DFT results

wurtzite gallium mononitride in P63mc, #186, V_Ga-C_N pair by DFT-r2SCAN (remark: C_N–v_Ga(+2) can rearrange into a lower defect; C_N–v_Ga can rearrange into a lower defect) → metastable transition level above valence band (+3/+2) -0.19 eV, metastable transition level above valence band (+2/+1) 1.27 eV
ordered Hf0.5Zr0.5O2 in Pc, #7, Sr_Hf-Sr_Hf pair, ordered alloy by DFT-HSE06 → metastable transition level above valence band (-1/-2) 1.07 eV, metastable transition level below conduction band (-1/-2) 4.51 eV, metastable transition level above valence band (-2/-3) 1.83 eV, metastable transition level below conduction band (-2/-3) 3.75 eV
monoclinic hafnium(IV) oxide in P21/c, #14, C_O-C_O pair by DFT-HSE06 (remark: C_O–C_O(+6) may not be converged; a level of C_O–C_O may be missing) → metastable transition level above valence band (+7/+6) 0.02 eV, metastable transition level below conduction band (+7/+6) 5.66 eV, metastable transition level above valence band (+6/+5) 2.93 eV, metastable transition level below conduction band (+6/+5) 2.75 eV
monoclinic zirconium(IV) oxide, F_i-Si_Zr pair by DFT-HSE06 (remark: some electrons of Si_Zr–F_i(-3) may be the host's own; Si_Zr–F_i can rearrange into a lower defect) → metastable transition level above valence band (-2/-3) 4.88 eV, metastable transition level below conduction band (-2/-3) 0.32 eV
zinc-blende ZnS in F-43m, vacancy of S next to a vacancy of Zn by DFT-r2SCAN → metastable transition level above valence band (+1/0) 0.01 eV, metastable transition level above valence band (0/-1) 2.35 eV, metastable transition level above valence band (-1/-2) 1.34 eV
indium gallium zinc oxide (InGaZnO4) in P2/m, #10, V_Ga-Sn_Ga pair, ordered alloy by DFT-HSE06 (remark: the host may rearrange around Sn_Ga–v_Ga(+1)) → metastable transition level above valence band (+1/0) 1.52 eV, metastable transition level below conduction band (+1/0) 1.46 eV
alpha-aluminum(III) oxide, Y_Al-Cl_O pair by DFT-HSE06 (remark: the host may rearrange around Cl_O–Y_Al(-1)) → metastable transition level above valence band (0/-1) 7.82 eV, metastable transition level below conduction band (0/-1) 0.29 eV
hafnon (hafnium(IV) silicate), N_O-B_Si pair by DFT-HSE06 (remark: B_Si–N_O(+1) has rearranged away from the named sites) → metastable transition level above valence band (+2/+1) 1.25 eV, metastable transition level below conduction band (+2/+1) 5.99 eV, metastable transition level above valence band (+1/0) 2.72 eV, metastable transition level below conduction band (+1/0) 4.52 eV
quartz (silicon(IV) oxide) in P3221, #154, C_O-C_O pair by DFT-r2SCAN (remark: C_O–C_O(-4) may not be converged) → metastable transition level above valence band (-3/-4) 5.99 eV
zinc-blende GaP in F-43m, N on P's site next to Te on P's site by DFT-HSE06 → metastable transition level above valence band (+1/0) 1.97 eV, metastable transition level below conduction band (+1/0) 0.26 eV
ZrSiO4 in I41/amd, Si vacancy by DFT-r2SCAN (remark: the host may rearrange around v_Si(-1); v_Si can rearrange into a lower defect) → metastable transition level above valence band (-1/-2) 2.39 eV
bixbyite diindium trioxide in Ia-3, #206, Sn_In-C_O pair by DFT-r2SCAN (remark: C_O–Sn_In(+5) may not be converged) → metastable transition level above valence band (+6/+5) -0.41 eV, metastable transition level above valence band (+5/+4) 1.55 eV
β-Ga2O3 in C2/m, F on O's site next to interstitial O by DFT-r2SCAN (remark: F_O–O_i(0) has rearranged away from the named sites; F_O–O_i(-1) has rearranged away from the named sites) → metastable transition level above valence band (0/-1) 0.68 eV
4H-SiC in P63mc, As on Si's site next to P on Si's site by DFT-HSE06 → metastable transition level above valence band (+2/+1) 2.82 eV, metastable transition level below conduction band (+2/+1) 0.32 eV, metastable transition level above valence band (+1/0) 2.81 eV, metastable transition level below conduction band (+1/0) 0.33 eV
β-trisilicon tetranitride, O_N-C_Si pair by DFT-r2SCAN → metastable transition level above valence band (-4/-5) 4.76 eV, metastable transition level above valence band (-5/-6) 4.50 eV
wurtzite beryllium monoxide in P63mc, #186, V_O center by DFT-HSE06 → metastable transition level above valence band (0/-1) 8.57 eV, metastable transition level below conduction band (0/-1) 1.01 eV, metastable transition level above valence band (-1/-2) 8.25 eV, metastable transition level below conduction band (-1/-2) 1.33 eV, metastable transition level above valence band (-2/-3) 8.93 eV, metastable transition level below conduction band (-2/-3) 0.64 eV
hexagonal La2O3 in P-3m1, Al on La's site next to Al on La's site by DFT-HSE06 (remark: some electrons of Al_La–Al_La(-2) may be the host's own) → metastable transition level above valence band (-1/-2) 4.72 eV, metastable transition level below conduction band (-1/-2) 0.59 eV
diamond cubic elemental silicon, N_i-As_Si pair by DFT-HSE06 → metastable transition level above valence band (+2/+1) 0.23 eV, metastable transition level below conduction band (+2/+1) 0.92 eV, metastable transition level above valence band (+1/0) 0.10 eV, metastable transition level below conduction band (+1/0) 1.05 eV
zinc-blende ZnSe in F-43m, Al on Zn's site next to interstitial H by DFT-r2SCAN → metastable transition level above valence band (+2/+1) 1.20 eV, metastable transition level above valence band (+1/0) -0.06 eV
sinoite (disilicon dinitride oxide), P_Si center by DFT-r2SCAN (remark: some electrons of P_Si(-3) may be the host's own) → metastable transition level above valence band (-2/-3) 5.00 eV
calcium difluoride (CaF2) in Fm-3m, #225, H_i-H_i pair by DFT-r2SCAN → metastable transition level above valence band (-1/-2) 5.35 eV
zinc-blende GaAs in F-43m, vacancy of As next to interstitial H by DFT-HSE06 (remark: v_As–H_i(-2) can rearrange into a lower defect; v_As–H_i can rearrange into a lower defect) → metastable transition level above valence band (-1/-2) 1.04 eV, metastable transition level below conduction band (-1/-2) 0.31 eV
wurtzite aluminium nitride in P63mc, #186, Ti_Al-C_N pair by DFT-HSE06 → metastable transition level above valence band (+3/+2) 0.00 eV, metastable transition level below conduction band (+3/+2) 5.60 eV
ZnTe in F-43m, vacancy of Zn next to a vacancy of Zn by DFT-r2SCAN (remark: v_Zn–v_Zn can rearrange into a lower defect) → metastable transition level above valence band (-1/-2) 0.36 eV